Crystal & Space group & Functional & Result \\
\hline
Al2CS & P-4m2, No. 115 & PET-OMAD-S (machine-learned potential) & second-order elastic constant C44 76.45 GPa; Poisson's ratio (Hill) 0.266; aggregate compressional wave velocity V_P 8.562 km s⁻¹; S-wave velocity of the polycrystalline material 4.835 km s⁻¹; θ_D^el 646.8 K \\
Al3AsGa3Sb5 & P3m1, No. 156 & PET-MAD-S 1.6 (machine-learned potential) & second-order elastic constant C44 25.56 GPa; Poisson's ratio (Hill) 0.258; empirically predicted hardness H_V 4.670 GPa; aggregate compressional wave velocity V_P 4.446 km s⁻¹; S-wave velocity of the polycrystalline material 2.539 km s⁻¹; θ_D^el 276.3 K \\
ReIn & P6/mmm & SevenNet-0 (machine-learned potential) & second-order elastic constant C44 17.36 GPa; Poisson's ratio (Hill) 0.452; aggregate compressional wave velocity V_P 3.659 km s⁻¹; S-wave velocity of the polycrystalline material 1.086 km s⁻¹; θ_D^el 131.9 K \\
RuPtGaAl intermetallic & F-43m, No. 216 & N12 & second-order elastic constant C44 86.14 GPa; Poisson's ratio (Hill) 0.364; aggregate compressional wave velocity V_P 4.959 km s⁻¹; S-wave velocity of the polycrystalline material 2.289 km s⁻¹; θ_D^el 320.8 K \\
Hg5Se4Te & R3m, No. 160 & DFT (PBEsol) & second-order elastic constant C44 12.10 GPa; Poisson's ratio (Hill) 0.371; aggregate compressional wave velocity V_P 2.900 km s⁻¹; S-wave velocity of the polycrystalline material 1.315 km s⁻¹; θ_D^el 142.2 K \\
NbCr2C2 & R-3m & MACE-MPA-0 (machine-learned potential) & second-order elastic constant C44 61.61 GPa; Poisson's ratio (Hill) 0.315; aggregate compressional wave velocity V_P 7.332 km s⁻¹; S-wave velocity of the polycrystalline material 3.812 km s⁻¹; θ_D^el 580.3 K \\
CsKCd2As2 (cesium potassium cadmium arsenide) & P-3m1, No. 164 & DFT (PBEsol) & second-order elastic constant C44 12.50 GPa; Poisson's ratio (Hill) 0.243; aggregate compressional wave velocity V_P 3.269 km s⁻¹; S-wave velocity of the polycrystalline material 1.905 km s⁻¹; θ_D^el 198.9 K \\
CdIrF6 & R-3 & DFT (r2SCAN) & second-order elastic constant C44 27.14 GPa; largest on-site spin moment 0.603 μ_B; Poisson's ratio (Hill) 0.301; aggregate compressional wave velocity V_P 2.745 km s⁻¹; S-wave velocity of the polycrystalline material 1.464 km s⁻¹; θ_D^el 202.2 K \\